## KNbS2 in P63/mmc
HSE06 results
calculated smallest valence-to-conduction band separation at the same k-point: 1.65 eV

## zinc-blende MgSe in F-43m
HSE06+D3 results
calculated smallest valence-to-conduction band separation at the same k-point: 3.81 eV
volumetric mass density: 3.39 g/cm3
experiment: band gap 4.0 eV (zincblende); MgSe (rock salt, Fm-3m): density 4.2 g/cm³

## ordered CdI0.5Cl0.5 in P3m1
HSE06 results
calculated smallest valence-to-conduction band separation at the same k-point: 2.81 eV

## CsAgB2Se4 in Ima2
HSE06 results
calculated smallest valence-to-conduction band separation at the same k-point: 2.99 eV

## half-Heusler LiMgSb
HSE06 results
calculated smallest valence-to-conduction band separation at the same k-point: 2.20 eV

## K2RuBr6 in I4/mmm
r²SCAN+rVV10 results
calculated smallest valence-to-conduction band separation at the same k-point: 0.43 eV

## boron fluoride oxide in Pc, NM calculation
r²SCAN+rVV10 results
calculated smallest valence-to-conduction band separation at the same k-point: 7.20 eV

## Al2CrMoO6 in R3
r²SCAN+U results
calculated smallest valence-to-conduction band separation at the same k-point: 3.67 eV

## ErSbTe3 in R3m
HSE06 results
remark: 4f levels left out
calculated smallest valence-to-conduction band separation at the same k-point: 1.07 eV

## Tl3Ni2MnCl9 in Cmmm
r²SCAN+U+rVV10 results
calculated smallest valence-to-conduction band separation at the same k-point: 2.78 eV

## RbTmO2 in R-3m
HSE06 results
remark: 4f levels left out
calculated smallest valence-to-conduction band separation at the same k-point: 5.36 eV

## RaCdSnTe4 in I-4
HSE06 results
calculated smallest valence-to-conduction band separation at the same k-point: 1.16 eV